[r2SCAN+U] CsCoFeO4 in R3: E_f = -1.41 eV atom⁻¹
[DFT-HSE06] CsBiScF₇ in Cmcm: E_f = -3.24 eV atom⁻¹
[DFT-r2SCAN] Np₂Pu₃Nb₂O₁₂ in C2/m: E_f = -3.33 eV atom⁻¹
[r2SCAN+D4] Ag₅BiSe₄ in P2/m: E_f = -0.17 eV atom⁻¹
[r2SCAN+rVV10] Li₂WO₄·H₂O in P2₁: E_f = -2.01 eV atom⁻¹
[DFT-r2SCAN] LiRhPtAs in P4/nmm: E_f = -0.45 eV atom⁻¹
[r2SCAN+rVV10] RbCdSb in P4/nmm: E_f = -0.51 eV atom⁻¹
[DFT-r2SCAN] Ta2Nb3B4N3 in P-6m2: E_f = -0.99 eV atom⁻¹
[DFT-r2SCAN] antifluorite Be₂B: E_f = 0.05 eV atom⁻¹ [experiment: formation enthalpy -16.7 kcal/mol, or -0.241 eV/atom (298 K)]
[r2SCAN+U] MgCo₂O₃ in C2/m: E_f = -1.84 eV atom⁻¹
[DFT-PBE] TaPdSi in Pnma: E_f = -0.61 eV atom⁻¹
[DFT-r2SCAN] RbCr₃S₅ in C2/m: E_f = -1.18 eV atom⁻¹
[DFT-r2SCAN] Li₉Cr₂N₇ in P1: E_f = -0.72 eV atom⁻¹
[DFT-r2SCAN] TlBiS₂ in R-3m: E_f = -0.49 eV atom⁻¹
[rev-vdW-DF2] ThNTe₂ in Cmcm: E_f = -1.12 eV atom⁻¹
[DFT-r2SCAN] PtZr₂Se₆ in R-3, NM calculation: E_f = -1.12 eV atom⁻¹